Simulation summary

## Mg3Ga(111) surface (Pm-3m), 7.5 Å film
r2SCAN+SOC results
D(E) averaged from about 0.2 eV below to about 0.2 eV above EF: 0.346 states/eV per atom

## NbMo5(010) surface (C2/m), 4.5 Å film
HSE03 results
D(E) averaged from about 0.2 eV below to about 0.2 eV above EF: 0.994 states/eV per atom

## Fe2Pt3 (Fdd2), (010) surface, 12.9 Å film
DFT (PBEsol) results
remark: doubtful: the cells may differ in a second way, such as a distortion that only some of them made, so their differences needn't come from the stated change
D(E) averaged from about 0.2 eV below to about 0.2 eV above EF: 0.898 states/eV per atom
spin polarization around the Fermi energy: -52.21 %
maximum atom-resolved spin moment: 3.179 Bohr magnetons

## BaAuGa2 (Cmcm)
r2SCAN+SOC results
D(E) averaged from about 0.2 eV below to about 0.2 eV above EF: 0.428 states/eV per atom

## Co3Ni (Pmmn), (100) surface, 11.9 Å film
DFT (PBEsol) results
D(E) averaged from about 0.2 eV below to about 0.2 eV above EF: 0.841 states/eV per atom
spin polarization around the Fermi energy: -62.16 %
maximum atom-resolved spin moment: 1.777 Bohr magnetons

## NiPS(110) surface (Pca21), 7.7 Å film
r2SCAN meta-GGA results
D(E) averaged from about 0.2 eV below to about 0.2 eV above EF: 0.421 states/eV per atom

## Ir3PtGa4 (P4/mmm), (110) surface, 6.2 Å film
HSE06 hybrid DFT results
D(E) averaged from about 0.2 eV below to about 0.2 eV above EF: 0.514 states/eV per atom

## MgHfZrZn (P4mm), (110) surface, 4.4 Å film
HISS+SOC results
D(E) averaged from about 0.2 eV below to about 0.2 eV above EF: 1.004 states/eV per atom